At the DFT-HSE06 level, KYTi2O6 [Amm2] shows a computed bandgap energy of 3.79 eV.
According to DFT (LDA), a sheet of Bi2Te3 has a computed bandgap energy of 0.83 eV.
According to DFT-HSE06, Zn4Hg2SeSTe4 [C2, No. 5] has a computed bandgap energy of 1.06 eV.
According to GW (G0W0@PBE), HgMgS2 [P3m1] has a computed bandgap energy of 1.41 eV.